Simulation summary

formula, case, functional, remark, result
interstitial oxygen in amorphous indium gallium zinc oxide (In:Ga:Zn = 2:3:1), "charge -2, as an oxide ion, with O bonded to Zn at 1.88 Å, Zn at 1.89 Å, Ga at 1.94 Å", r2SCAN, a learned potential made the glass, highest harmonic wavenumber of the defect with the host atoms frozen 604 cm⁻¹; net Bader charge of that oxygen atom -1.33 e
interstitial fluorine in amorphous indium gallium zinc oxide (In:Ga:Zn = 1:1:2), "-1 charge state, F as fluoride coordinated to two In atoms at 2.14 and 2.17 Å", r2SCAN, a learned potential made the glass, highest harmonic wavenumber of the defect with the host atoms frozen 380 cm⁻¹; net Bader charge of that fluorine atom -0.79 e
N occupying the oxygen site in underdense a-InGaZnO4 (ρ = 4.75 g cm⁻³), "charge -1, as a nitride ion, with N bonded to Zn at 1.97 Å, Zn at 2.03 Å, In at 2.13 Å, In at 2.16 Å", r2SCAN, a learned potential made the glass, highest harmonic wavenumber of the defect with the host atoms frozen 637 cm⁻¹; net Bader charge of that nitrogen atom -1.48 e
F on O's site in amorphous In-Ga oxide (In:Ga = 1:2), "charge +1, as a fluoride ion, with F bonded to Ga at 1.98 Å, Ga at 2.01 Å, Ga at 2.32 Å", r2SCAN, a learned potential made the glass, highest harmonic wavenumber of the defect with the host atoms frozen 386 cm⁻¹; net Bader charge of that fluorine atom -0.80 e